DFT results

- W(110), with half a layer of O in threefold hollows (2×1), reaction Hf(NMe2)4 → C8H23HfN4* + H* (by C-H scission, on the surface's metal atoms; Hf(NMe2)4 = tetrakis(dimethylamido)hafnium) at a full inhibitor layer of aniline (bound by aniline → C6H6N* + ½ H2; 3.5 per nm²), 1.70 nm² cell, gas at 10 Pa: transition-state theory on optB88-vdW//r2SCAN+rVV10 (remark: not checked against measurements; with estimated vibrations) E_a(from adsorbed state, 250 °C) in the Arrhenius rate law 1.72 eV, log10[k(250 °C)/s⁻¹] for the adsorbed precursor state reacting -8.5, log10 of the reactive sticking coefficient at 250 °C -20.9
- (2×1)-reconstructed Si(100) with each dimer capped by one NH₂ and one H (NH₂ groups all on the same side of the row), reaction N-H* + Ru(EtCp)2 → N-Ru(EtCp)* + EtCpH (Ru(EtCp)2 = bis(ethylcyclopentadienyl)ruthenium) at a full inhibitor layer of butanethiol (bound by BuSH + NH2* → C4H9S* + NH3; 3.4 per nm²), less one molecule per cell,, 1.18 nm² periodic slab model: HSE06-D3(BJ)//r2SCAN+rVV10 (remark: not checked against measurements) transition-state energy relative to the separated reactants 2.47 eV, ΔE_rxn (separated reactants → adsorbed products) 1.78 eV, ΔE, separated reactants → separated products 1.79 eV
- surface-hydroxylated (1̄11)-oriented monoclinic HfO₂ carrying 2.3 terminally bound and 2.3 bridged OH per nm², MoCl5 adsorbed on a full inhibitor layer of (dimethylamino)trimethylsilane (bound by SiMe3(NMe2) + H* → SiC3H9* + C2H7N; 3.1 per nm²), less one molecule per cell,, 1.31 nm² periodic slab model: optB88-vdW//r2SCAN+rVV10 (remark: not checked against measurements; the reference layer relaxed to a lower form) molecular adsorption energy (negative if bound) -1.21 eV
- bare TiN(100), reaction MoCl5 → MoCl4* + Cl* at a full inhibitor layer of 1-octanethiol (bound by OctSH → C8H17S* + ½ H2; 5.6 per nm²), less one molecule per cell,, 1.78 nm² cell: r2SCAN+rVV10 (remark: not checked against measurements; other bonds change too; the inhibitors move aside, over an unknown barrier; the reference layer relaxed to a lower form) ΔE_rxn (separated reactants → adsorbed products) -1.88 eV
- clean ruthenium (0001) surface, bis(cyclopentadienyl)dimethylhafnium adsorbed on a full inhibitor layer of acetic acid (bound by AcOH → C2H3O2* + ½ H2; 7.6 per nm²), 1.57 nm² surface unit cell, gas-phase pressure of 10 Pa: transition-state theory on rev-vdW-DF2//r2SCAN+rVV10 (remark: not checked against measurements; with estimated vibrations) log10 of the fractional coverage of physisorbed or chemisorbed intact molecules in equilibrium with the gas at 250 °C, not counting reactions -10.9
- α-cristobalite SiO2(101) with 4.9 Cl per nm², methoxo(methyl)bis(methylcyclopentadienyl)hafnium adsorbed, 1.63 nm² cell: transition-state theory on r2SCAN+rVV10 (remark: not checked against measurements) log10 of the rate constant for non-dissociative desorption in s⁻¹ at 150 °C 12.0
- amorphous InGaZnO₄ with 6.9 OH per 100 Å² of surface, (cyclopentadienyl)tris(dimethylamido)hafnium adsorbed, 1.16 nm² periodic slab model: transition-state theory on HSE06-D3(BJ)//r2SCAN+rVV10 (remark: not checked against measurements; one patch of a glass that a learned potential made; the slab has a lower form) Arrhenius activation energy of molecular desorption at 250 °C 2.36 eV, log10 of the rate constant for non-dissociative desorption in s⁻¹ at 150 °C -5.3, log10 of the rate constant for non-dissociative desorption in s⁻¹ at 250 °C 0.1, log10 of the rate constant for non-dissociative desorption in s⁻¹ at 350 °C 3.7, log10 of the rate constant for non-dissociative desorption in s⁻¹ at 450 °C 6.3
- clean (001) surface of C54-type TiSi₂, reaction Hf(MeCp)2Me(OMe) → Hf(MeCp)2Me* + OMe* (Hf(MeCp)2Me(OMe) = methoxo(methyl)bis(methylcyclopentadienyl)hafnium), 1.57 nm² surface unit cell, gas-phase pressure of 10 Pa: transition-state theory on r2SCAN+rVV10 (remark: this method missed its lab check on sticking probabilities; a lower, reacted state exists; other bonds change too; the product can fall back, so it assumes a further step that takes 1 s; the saddle may be that of another motion; the slab has a lower form) log10(r_net / s⁻¹) per site at 150 °C, competing reactions neglected 4.1, log10(r_net / s⁻¹) per site at 250 °C, competing reactions neglected 3.3, log10(r_net / s⁻¹) per site at 350 °C, competing reactions neglected 0.2, log10(r_net / s⁻¹) per site at 450 °C, competing reactions neglected -2.0
- (110) face of molybdenum with a half monolayer of atomic oxygen adsorbed in threefold hollow positions (2×1 periodicity), tetrakis(dimethylamido)hafnium adsorbed on a full inhibitor layer of aniline (bound by aniline → C6H6N* + ½ H2; 3.9 per nm²), less one molecule per cell,, 1.82 nm² periodic slab model: r2SCAN+rVV10 nearest molecule-to-inhibitor H-H distance 2.03 Å, z(Hf, precursor) − z(top heavy atom, undisturbed layer) 1.9 Å, adsorbate net charge from Bader analysis 0.01 e
- bare a-Al₂O₃, reaction Ru(dmbd)(CO)3 → Ru(dmbd)(CO)2* + CO (Ru(dmbd)(CO)3 = tricarbonyl(2,3-dimethylbutadiene)ruthenium), 1.11 nm² surface unit cell, gas-phase pressure of 10 Pa: transition-state theory on rev-vdW-DF2//r2SCAN+rVV10 (remark: this method missed its lab check on sticking probabilities; one patch of a glass that a learned potential made) log10(r_net / s⁻¹) per site at 150 °C, competing reactions neglected -3.5, log10(r_net / s⁻¹) per site at 250 °C, competing reactions neglected -3.2, log10(r_net / s⁻¹) per site at 350 °C, competing reactions neglected -3.0, log10(r_net / s⁻¹) per site at 450 °C, competing reactions neglected -2.8
- clean NiSi(010) facet (space group No. 62 in the Pnma setting, shortest lattice vector b), reaction RuCp2 → C10H9Ru* + H* (by C-H scission; RuCp2 = bis(cyclopentadienyl)ruthenium), 1.13 nm² periodic slab model: r2SCAN+rVV10 (remark: crowded by its periodic images; the slab has a lower form) Bader net atomic charge of the reacting Ni at the saddle point -0.33 e, Bader net atomic charge of the reacting Si at the saddle point 0.98 e, Bader net atomic charge of the reacting C at the saddle point -0.78 e, Bader net atomic charge of the reacting H at the saddle point -0.05 e
- bare Cu(111), reaction HfCp2Me2 → Hf(C5H5)2Me* + Me* (HfCp2Me2 = bis(cyclopentadienyl)dimethylhafnium), 0.88 nm² cell: rev-vdW-DF2//r2SCAN+rVV10 (remark: r2SCAN+rVV10 missed its lab check on barriers; an approximate top, which may be no true saddle; an unconfirmed saddle) activation barrier from the adsorbed state 0.71 eV, transition-state energy relative to the separated reactants 0.02 eV
- 4H-SiC(0001) with 1 ML of H (one atop each surface Si), reaction Si-H* + Hf(MeCp)2Me(OMe) → Si-Hf(MeCp)2(OMe)* + CH4 (Hf(MeCp)2Me(OMe) = methoxo(methyl)bis(methylcyclopentadienyl)hafnium), 0.98 nm² surface unit cell, gas-phase pressure of 10 Pa: transition-state theory on rev-vdW-DF2//r2SCAN+rVV10 (remark: this method missed its lab check on sticking probabilities; a lower path may exist; on the hexagonally stacked one of this polytype's two terraces) log10(r_net / s⁻¹) per site at 150 °C, competing reactions neglected -23.3, log10(r_net / s⁻¹) per site at 250 °C, competing reactions neglected -19.3, log10(r_net / s⁻¹) per site at 350 °C, competing reactions neglected -16.6, log10(r_net / s⁻¹) per site at 450 °C, competing reactions neglected -14.6
- hydroxylated monoclinic ZrO2(-111), with 4.5 bridging OH per nm², carrying the product of O-H* + RuCpEt(CO)2 → O-RuEt(CO)2* + CpH, reaction RuEt(CO)2* + H2 → RuH(CO)2* + C2H6, 1.33 nm² surface unit cell, gas-phase pressure of 10 Pa: transition-state theory on ωB97M-V//r2SCAN+rVV10 (remark: not checked against measurements; the reference surface relaxed to a lower form) E_A (Arrhenius) for volatile product desorption at 250 °C 0.30 eV, log10 k_des (k_des in s⁻¹) for the gaseous product at 250 °C 11.4
- a-TiO₂/O-Ru(C₆H₆)(chd·H)* with 4.1 OH nm⁻², formed via O-H* + Ru(C₆H₆)(chd) → O-Ru(C₆H₆)(chd·H)*, reaction Ru(C6H6)(chd·H)* + H2 → RuH(C6H6)* + chd·H2, 1.46 nm² surface unit cell, gas-phase pressure of 10 Pa: transition-state theory on HSE06-D3(BJ)//r2SCAN+rVV10 (remark: not checked against measurements; one patch of a glass that a learned potential made) E_A (Arrhenius) for volatile product desorption at 250 °C 0.62 eV, log10 k_des (k_des in s⁻¹) for the gaseous product at 250 °C 10.6
- model of the native oxide film on cobalt, wurtzite CoO(0001) with bridging OH at a surface density of 5.7 nm⁻², reaction Si(nPr)(OMe)3 → Si(nPr)(OMe)2* + OMe* (Si(nPr)(OMe)3 = trimethoxy(propyl)silane), 1.40 nm² periodic slab model: optB88-vdW//r2SCAN+rVV10 (remark: r2SCAN+rVV10 missed its lab check on barriers; a higher saddle may lie on the way; a lower path may exist; this method nearly closes the oxide's gap) transition-state energy relative to the separated reactants -0.74 eV
- OH/H-terminated Si₀.₅Ge₀.₅(100) (Si-OH and Ge-H on every dimer, alternating from side to side along the row), reaction O-H* + Ru(EtCp)2 → O-Ru(EtCp)* + EtCpH (Ru(EtCp)2 = bis(ethylcyclopentadienyl)ruthenium), 1.22 nm² periodic slab model: rev-vdW-DF2//r2SCAN+rVV10 (remark: r2SCAN+rVV10 missed its lab check on barriers; one random arrangement of the alloy) activation barrier from the adsorbed state 1.95 eV, transition-state energy relative to the separated reactants 1.05 eV
- amorphous Si₂N₂O functionalized with NH₂ at 1.7/nm², OH at 3.4/nm² and NH at 3.4/nm², tetrakis(dimethylamido)hafnium adsorbed on a full inhibitor layer of (dimethylamino)trimethylsilane (bound by SiMe3(NMe2) + H* → SiC3H9* + C2H7N; 2.5 per nm²), less one molecule per cell,, 1.18 nm² periodic slab model: transition-state theory on HSE06-D3(BJ)//r2SCAN+rVV10 (remark: not checked against measurements; one patch of a glass that a learned potential made; the slab has a lower form; with estimated vibrations) Arrhenius activation energy of molecular desorption at 250 °C 0.81 eV, log10 of the rate constant for non-dissociative desorption in s⁻¹ at 150 °C 9.4, log10 of the rate constant for non-dissociative desorption in s⁻¹ at 250 °C 11.3, log10 of the rate constant for non-dissociative desorption in s⁻¹ at 350 °C 12.5
- β-Si₃N₄(0001) covered with Cl (6.0 nm⁻²) and NH (6.0 nm⁻²), reaction Cl* + HfCp(NMe2)3 → NMe2* + Hf(C5H5)Cl(NMe2)2 (HfCp(NMe2)3 = (cyclopentadienyl)tris(dimethylamido)hafnium), 1.50 nm² surface unit cell, gas-phase pressure of 10 Pa: transition-state theory on HSE06-D3(BJ)//r2SCAN+rVV10 (remark: r2SCAN+rVV10 missed its lab check on sticking probabilities) log10(r_net / s⁻¹) per site at 150 °C, competing reactions neglected -32.3, log10(r_net / s⁻¹) per site at 250 °C, competing reactions neglected -27.4, log10(r_net / s⁻¹) per site at 350 °C, competing reactions neglected -24.0, log10(r_net / s⁻¹) per site at 450 °C, competing reactions neglected -21.5
- clean cobalt (0001) surface, reaction CoCp2 → C10H9Co* + H* (by C-H scission; CoCp2 = bis(cyclopentadienyl)cobalt) at a full inhibitor layer of acetic acid (bound by AcOH → C2H3O2* + ½ H2; 6.8 per nm²), less one molecule per cell,, 1.47 nm² surface unit cell, gas-phase pressure of 10 Pa: transition-state theory on r2SCAN+rVV10 (remark: not checked against measurements; assumes that the H is carried off; its electronic state is in doubt; the inhibitors move aside, over an unknown barrier; with estimated vibrations) log10(r_net / s⁻¹) per site at 150 °C, competing reactions neglected -9.5, log10(r_net / s⁻¹) per site at 250 °C, competing reactions neglected -7.9, log10(r_net / s⁻¹) per site at 350 °C, competing reactions neglected -6.9
- hydroxylated (0001) face of hexagonal wurtzite ZnO with OH in bridging positions at 5.6 groups per nm², MoO2Cl2 adsorbed on a full inhibitor layer of (dimethylamino)trimethylsilane (bound by SiMe3(NMe2) + H* → SiC3H9* + C2H7N; 2.8 per nm²), 1.44 nm² periodic slab model: r2SCAN+rVV10 (remark: the polar slab has an unscreened field) shortest chlorine–hydrogen distance, from the molecule to an inhibitor 3.01 Å, z(Mo, precursor) − z(top heavy atom, undisturbed layer) 3.2 Å, adsorbate net charge from Bader analysis -0.01 e
- bare NiAl(110), reaction HfCp(NMe2)3 → Hf(NMe2)3* + C5H5* (HfCp(NMe2)3 = (cyclopentadienyl)tris(dimethylamido)hafnium), 0.92 nm² cell: RPBE//r2SCAN+rVV10 (remark: not checked against measurements) ΔE_rxn (separated reactants → adsorbed products, surface annealed) 1.69 eV